First-principles data

- aqueous [Ba(OH)2(H2O)6], distorted square antiprismatic, singlet: B3LYP-D4/C-PCM with no outer waters bond length r(O-H) at the H bearing the most positive charge 0.970 Å, vibrational zero-point energy 425.6 kJ mol⁻¹, Ba coordination number 8
- aqueous [TeF2(OH)3]⁻, distorted square pyramidal, singlet: B3LYP-D4/C-PCM with no outer waters bond length r(O-H) at the H bearing the most positive charge 0.974 Å, vibrational zero-point energy 108.0 kJ mol⁻¹, Te coordination number 5
- aqueous [Mg(HSO4)(H2O)5]⁺, octahedral, singlet, ligand bound by 1 sulfuryl O, protonated at sulfuryl O; ligand, in any protonation state: sulfate: B3LYP-D4/C-PCM with no outer waters bond length r(O-H) at the H bearing the most positive charge 0.972 Å, vibrational zero-point energy 399.7 kJ mol⁻¹, Mg coordination number 6